Simulation summary

We ran LAK on r²SCAN geometries on a Zn atom (bonded to 4 O; 3.68 Å from the defect) at an O vacancy holding one H (charge +1; as H on metal; the missing O was bonded to 1 Ga and 2 Zn; nearest metals Zn at 1.9 Å, Ga at 1.9 Å, Zn at 2.3 Å, Zn at 3.5 Å and In at 3.6 Å) in amorphous InGaZnO_x (In/Ga/Zn molar ratio 1/1/4) (remark: such values missed their lab check; a learned potential made the glass) and found that its ⁶⁷Zn NMR quadrupolar coupling parameter C_Q is -10.9 MHz. We ran DFT (r2SCAN) on a Zn atom (bonded to 4 O; 3.85 Å from the defect) at interstitial H (charge -1; as H on metal; nearest metals In at 1.9 Å, In at 2.1 Å, In at 2.9 Å, In at 3.2 Å and In at 3.7 Å) in amorphous InGaZnO_x (In/Ga/Zn molar ratio 3/1/1) (remark: such values missed their lab check; a learned potential made the glass; usually not the lowest form at this charge; includes a lasting rearrangement of the glass; the sign means little, as η is near 1) and found that its ⁶⁷Zn NMR quadrupolar coupling parameter C_Q is 8.2 MHz and its quadrupole asymmetry parameter η is 0.99. We ran DFT (r2SCAN) on a Zn atom (bonded to 3 O; to 4 O without the defect; 2.59 Å from the defect) at an O vacancy holding two H (charge 0; as two H on metals; the missing O was bonded to 2 In and 2 Zn; nearest metals In at 2.2 Å, In at 2.2 Å, Zn at 2.6 Å, Zn at 3.1 Å and In at 3.7 Å) in amorphous InGaZnO_x (In/Ga/Zn molar ratio 2/1/2) (remark: such values missed their lab check; a learned potential made the glass; the sign means little, as η is near 1) and found that its ⁶⁷Zn NMR quadrupolar coupling parameter C_Q is 43.5 MHz and its quadrupole asymmetry parameter η is 0.95. When a Zn atom (bonded to 4 O; to 5 O without the defect; 3.15 Å from the defect) at interstitial H (charge -1; as H on metal; nearest metals Ga at 1.6 Å, Ga at 2.4 Å, Ga at 2.9 Å, Ga at 3.0 Å and Zn at 3.1 Å) in amorphous gallium zinc oxide with an atomic Ga:Zn ratio of 5:1 is calculated with DFT (r2SCAN) (remark: such values missed their lab check; a learned potential made the glass; usually not the lowest form at this charge), the ⁶⁷Zn NMR quadrupolar coupling parameter C_Q is 17.9 MHz and the quadrupole asymmetry parameter η is 0.56. When a Zn atom (bonded to 4 O; 3.54 Å from the defect) at an O vacancy (charge 0; the missing O was bonded to 1 In and 3 Zn; nearest metals Zn at 1.6 Å, In at 1.6 Å, Zn at 2.3 Å, Zn at 3.0 Å and Zn at 3.1 Å) in InGaZnO₄ in a low-density amorphous state at 4.75 g/cm³ is calculated with HSE06 on r²SCAN geometries (remark: such values missed their lab check; a learned potential made the glass; includes a lasting rearrangement of the glass; the sign means little, as η is near 1), the ⁶⁷Zn NMR quadrupolar coupling parameter C_Q is -23.8 MHz. When a Zn atom (bonded to 4 O; 3.86 Å from the defect) at an O vacancy holding two H (charge 0; as two H on metals; the missing O was bonded to 1 Ga and 3 Zn; nearest metals Zn at 2.0 Å, Zn at 2.1 Å, Ga at 2.6 Å, Zn at 2.8 Å and Zn at 3.3 Å) in amorphous InGaZnO_x (In/Ga/Zn molar ratio 1/3/6) is calculated with HSE06 on r²SCAN geometries (remark: such values missed their lab check; a learned potential made the glass; the sign means little, as η is near 1), the ⁶⁷Zn NMR quadrupolar coupling parameter C_Q is -30.0 MHz. We ran HSE06 on r²SCAN geometries on a Zn atom (bonded to 4 O; to 5 O without the defect; 3.71 Å from the defect) at an O vacancy holding one H (charge +1; as H on metal; the missing O was bonded to 4 Zn; nearest metals Zn at 1.8 Å, Zn at 1.8 Å, Zn at 2.4 Å, Zn at 2.9 Å and Zn at 3.1 Å) in amorphous indium zinc oxide with an atomic In:Zn ratio of 1:5 (remark: such values missed their lab check; a learned potential made the glass) and found that its ⁶⁷Zn NMR quadrupolar coupling parameter C_Q is 25.6 MHz. We ran r²SCAN with semicore states on a Zn atom (bonded to 4 O at 1.87 to 2.05 Å) in amorphous indium zinc oxide with an atomic In:Zn ratio of 1:1 (pristine structure from quench run 1) (remark: such values missed their lab check; a learned potential made the glass) and found that its ⁶⁷Zn NMR quadrupolar coupling parameter C_Q is -21.1 MHz.